Computed values

InN [F-43m] (-4.5% (110) biaxial strain) was studied in GFN1-xTB (tight binding), where its lowest optical phonon at the zone centre (negative if imaginary) equals 437.3 cm⁻¹.
LiTlCl2 [Cmcm] (-3% (010) biaxial strain) was studied in DFT (r2SCAN), where its lowest optical phonon at the zone centre (negative if imaginary) equals 19.80 cm⁻¹, its mean electronic relative permittivity equals 3.518 and its long-wavelength refractive index (mean over directions) equals 1.876.